DFT results

Crystal & Case & Method & Remark & Result \\
\hline
2H-MoSe$_2$ (P63/mmc) with a substitutional Cl_Se density of 5.0×10²⁰ cm⁻³ (1.56% of the Se sublattice) & bulk layered crystal, periodic array of neutral dopants, at the undoped r2SCAN+rVV10 lattice, site symmetry 3m, no spin-orbit coupling & TASK on r2SCAN+rVV10 geometries & not checked against measurements; another form is close in energy, and other methods may prefer it; its carriers are neither clearly free nor bound & total spin moment per impurity 0.97 μ_B; atom-resolved magnetic moment M(Cl) 0.03 μ_B; magnetic moment on the ligands of Cl 0.96 μ_B \\
crystalline Si$_3$Ge (P-4m2) with 1.9×10²⁰ cm⁻³ of N impurities at 1.56% Ge-site occupancy & ordered alloy, periodic array of neutral dopants, at the undoped r2SCAN lattice, site symmetry m, no spin-orbit coupling & r2SCAN meta-GGA & not checked against measurements; another form is close in energy, and other methods may prefer it & total spin moment per impurity 1 μ_B; atom-resolved magnetic moment M(N) 0.05 μ_B; magnetic moment on the ligands of N 0.23 μ_B \\